DFT results

TaVW2 (Pmmm, #47); LDA (VWN); theoretical bandgap: 0.00 eV
HfVTiN3 (P3m1, #156); DFT-PBE; V/N: 10.1 Å³ per atom
MnCoPt3Ni3 (P-4m2, #115), -1.5% biaxial strain in the (001) plane; PET-OMat-S (machine-learned potential); E_strained − E_unstrained: 4.909 meV per atom; mean in-plane normal stress in the tension-positive convention: -4.107 GPa
Si8CGe7 (C2, #5), +1.5% biaxial strain in the (001) plane, other dimensions held; DFT (r2SCAN); electron effective mass m*: 0.29 m_e
MoRu3 (P-6m2, #187); rev-vdW-DF2; theoretical bandgap: 0.00 eV
SiGe (Pmna, #53), +1.5% shear strain between [100] and [010]; DFT-PBE; softest optical mode frequency at q = 0 (negative if unstable): 72.33 1/cm
L12 PdAu3 (Pm-3m, #221); MACE-MPA-0 (machine-learned potential); arithmetic mean of the Voigt and Reuss shear moduli: 33.27 GPa; VRH-averaged elastic modulus E: 92.53 GPa; elastic tensor component C11: 168.4 GPa; elastic tensor component C12: 127.1 GPa; elastic tensor component C44: 45.78 GPa; ν_VRH: 0.391
GeSi4C4Sn (Imm2, #44), +3% biaxial strain in the (001) plane; DFT-PBEsol; lattice constant a: 3.370 Å; unit cell dimension b: 3.371 Å; lattice parameter c: 23.65 Å; density ρ: 4.347 g/cc; mean nearest-neighbour distance: 2.007 Å; shortest center-to-vertex distance in the Sn coordination polyhedron: 2.152 Å